When BaSrCd2Cr4O16 (space group P-4m2) is calculated with LDA+U (remark: doubtful: it includes the strain energy of another functional's geometry), the energy of mixing from SrCdCr2O8 and BaCdCr2O8 in the I-4m2 structure is 3.742 meV/atom.